Calculated properties

At the r²SCAN+rVV10 level, the band of the wag of NH2 bonded to Ga (4 modes per cell) at the reacting site before the step N-H* + HfCl4 → N-HfCl3* + HCl on (10-10) face of GaN whose topmost Ga atoms each carry one NH2 and whose topmost N atoms each carry one H (1.0 nm² cell) (remark: not checked against measurements) shows an infrared intensity (per cell, field normal to the surface) of 18 km/mol.
According to r²SCAN+rVV10, the band of the up-and-down vibration of H bonded to three Cu (one mode per cell) at the reacting site after the step EtSH → SEt* + H* (EtSH dissociates at a bond to H) on pristine Cu(111) slab (0.9 nm² cell) (remark: not checked against measurements; the product may have lower forms) has an infrared intensity (per cell, field normal to the surface) of 0.6 km/mol.
According to rev-vdW-DF2, the band of the antisymmetric deformation of CH3 bonded to C (mixed with the scissor of CH2 bonded to C and N; 3 modes per cell) at the reacting site after the step O-H* + (O)2Hf(NEtMe)2* → (O)3Hf(NEtMe)* + HNEtMe (earlier: Hf(NEtMe)4 binds at O-H and loses NEtMe as HNEtMe, then the grafted group loses NEtMe as HNEtMe to another O-H) on a-SiO2 (4.1 OH/nm²) (1.5 nm² cell) (remark: not checked against measurements; one small patch, and a learned potential made the glass; the product may have lower forms) has an infrared intensity (per cell, field normal to the surface) of 4.4 km/mol.
At the PBEsol level, the band of the twist of BH2 bonded to two Ge (one mode per cell) at the reacting site after the step BH3(g) → BH2* + H* (at the two atoms of one dimer (bare Ge and bare Ge)) on (2×1) reconstruction of clean Ge(001) (2.6 nm² cell) (remark: not checked against measurements; other bonds also changed, which the equation doesn't show; the product may have lower forms; rough, from few k-points) shows an infrared intensity (per cell, summed over both in-plane directions) of 58 km/mol.